We ran DFT-r2SCAN on a (110)-oriented surface of GaHf3N (space group Cmcm, no. 63) (film thickness 6.4 Å) and found that its N(E) within ~0.2 eV of E_F is 0.807 states/eV per atom.

We ran HSEsol on the (001) surface of CaMn4Ge6 (space group I-42m) (13.1 Å film) and found that its N(E) within ~0.2 eV of E_F is 0.408 states/eV per atom, its spin polarisation in the vicinity of the Fermi level is -33.20 % and its maximum site-projected spin moment is 3.435 μ_B.

We ran DFT-r2SCAN on a (100)-oriented surface of AgAuPdCa (space group I-4m2, no. 119) (film thickness 4.2 Å) and found that its N(E) within ~0.2 eV of E_F is 0.332 states/eV per atom.

When a (11-20)-oriented surface of La3P2S (space group P-3m1, no. 164) (film thickness 8.4 Å) is calculated with WC, the N(E) within ~0.2 eV of E_F is 0.459 states/eV per atom.

When IrSr2N2 (space group I4/mmm, no. 139) is calculated with DFT-HSE06, the N(E) within ~0.2 eV of E_F is 0.565 states/eV per atom.

We ran HLE17 on a (001) thin film of MoTa (≈11-Å-thick layer, film plane {110} in the underlying cubic frame, outermost Ta exchanged for Ti) and found that its N(E) within ~0.2 eV of E_F is 1.112 states/eV per atom.

When a two-dimensional (2D) nanosheet of NbZrTe4 (space group C2/m, no. 12) (1 ML) is calculated with r2SCAN+D3(BJ), the N(E) within ~0.2 eV of E_F is 0.533 states/eV per atom.

We ran DFT-PBEsol on a (001)-oriented surface of Al5Fe (space group Pmma, no. 51) (film thickness 20.8 Å) and found that its N(E) within ~0.2 eV of E_F is 0.451 states/eV per atom.

When a two-dimensional (2D) nanosheet of Nb3Te2 (space group I4/mmm, no. 139) (2-layer stack) is calculated with r2SCAN+rVV10, the N(E) within ~0.2 eV of E_F is 0.460 states/eV per atom.

When a (001)-oriented surface of Fe4ScP2 (space group P42/mnm, no. 136) (film thickness 8.8 Å) is calculated with DFT-PBEsol, the N(E) within ~0.2 eV of E_F is 0.767 states/eV per atom, the spin polarisation in the vicinity of the Fermi level is -6.66 % and the maximum site-projected spin moment is 2.073 μ_B.

We ran HISS on BaBi3 (space group Pm-3m) and found that its N(E) within ~0.2 eV of E_F is 0.530 states/eV per atom.

When K3Sb2 (space group C2/c, no. 15) is calculated with vdW-DF3-opt2, the N(E) within ~0.2 eV of E_F is 0.795 states/eV per atom.

We ran DFT-PBEsol on a (101)-oriented surface of NiPt4V5 (space group P4/mmm, no. 123) (film thickness 5.3 Å) and found that its N(E) within ~0.2 eV of E_F is 1.135 states/eV per atom.

We ran optB86b-vdW on a (110) thin film of AlZnCuPd (thickness: approx. 11 Å) and found that its N(E) within ~0.2 eV of E_F is 0.322 states/eV per atom.

We ran DFT-PBEsol on the (100) surface of WPtAu (space group P4/nmm) (6.9 Å film) and found that its N(E) within ~0.2 eV of E_F is 0.695 states/eV per atom.

When the (10-10) surface of YPdZn (space group P-62m) (18.7 Å film) is calculated with DFT-HSE06, the N(E) within ~0.2 eV of E_F is 0.617 states/eV per atom.

When a (110) film of PdAu8 (about 12 Å thick ({100} on the underlying cubic axes), with Cu for the outermost Au) is calculated with DFT-PBEsol (remark: doubtful), the N(E) within ~0.2 eV of E_F is 0.259 states/eV per atom.

When a (11-20)-oriented surface of Cu2Ni2Ru (space group R-3m, no. 166) (film thickness 5.1 Å) is calculated with DFT-PBEsol, the N(E) within ~0.2 eV of E_F is 1.396 states/eV per atom.

We ran DFT (LDA) on the (100) surface of MnCoSn4 (space group I422) (12.9 Å film) and found that its N(E) within ~0.2 eV of E_F is 0.653 states/eV per atom, its spin polarisation in the vicinity of the Fermi level is -28.46 % and its maximum site-projected spin moment is 2.869 μ_B.

When a (110)-oriented surface of Hf4C3N (space group P4/mmm, no. 123) (film thickness 6.9 Å) is calculated with DFT-HSE06, the N(E) within ~0.2 eV of E_F is 0.141 states/eV per atom.

When a (101)-oriented surface of Zn5Hf4Ca (space group P4/mmm, no. 123) (film thickness 13.0 Å) is calculated with DFT-PBEsol, the N(E) within ~0.2 eV of E_F is 0.818 states/eV per atom.

When a (110)-oriented surface of IrBaP (space group Cmce, no. 64) (film thickness 9.1 Å) is calculated with DFT-r2SCAN (remark: doubtful), the N(E) within ~0.2 eV of E_F is 0.370 states/eV per atom.

When a (10-10)-oriented surface of GaPd2Sc (space group P63/mmc, no. 194) (film thickness 7.4 Å) is calculated with DFT-PBEsol, the N(E) within ~0.2 eV of E_F is 0.659 states/eV per atom.

When a (0001)-oriented surface of Sn2Pd4Mg (space group R-3m, no. 166) (film thickness 7.2 Å) is calculated with r2SCAN+SOC, the N(E) within ~0.2 eV of E_F is 0.430 states/eV per atom.

When In2Sb2Se3Te3 (space group C2/m, no. 12) is calculated with r2SCAN+D3(BJ), the N(E) within ~0.2 eV of E_F is 0.323 states/eV per atom.

When LaTeSe2O (space group P4/nmm) is calculated with DFT-PBEsol, the N(E) within ~0.2 eV of E_F is 0.153 states/eV per atom.

We ran DFT-HSE06 on the (110) surface of Sc5Zn4Al (space group P4/mmm) (9.3 Å film) and found that its N(E) within ~0.2 eV of E_F is 0.858 states/eV per atom.

When the (001) surface of ZrPtGe (space group Pnma) (7.7 Å film) is calculated with DFT-PBEsol, the N(E) within ~0.2 eV of E_F is 0.723 states/eV per atom.

We ran DFT-r2SCAN on a two-dimensional (2D) nanosheet of CrTa2S6 (space group C2/m, no. 12) (2-layer stack) and found that its N(E) within ~0.2 eV of E_F is 0.266 states/eV per atom, its spin polarisation in the vicinity of the Fermi level is -48.04 % and its maximum site-projected spin moment is 2.654 μ_B.

When a (100)-oriented surface of ZnAgSrSi2 (space group I-4m2, no. 119) (film thickness 6.4 Å) is calculated with r2SCAN+D3(BJ), the N(E) within ~0.2 eV of E_F is 0.424 states/eV per atom.

We ran DFT-r2SCAN on a (0001)-oriented surface of Bi3Au2 (space group P63/mmc, no. 194) (film thickness 13.3 Å) (remark: doubtful) and found that its N(E) within ~0.2 eV of E_F is 0.587 states/eV per atom.

We ran DFT-r2SCAN on a (001)-oriented surface of Ag2PO4 (space group Fddd, no. 70) (film thickness 5.9 Å) and found that its N(E) within ~0.2 eV of E_F is 0.709 states/eV per atom.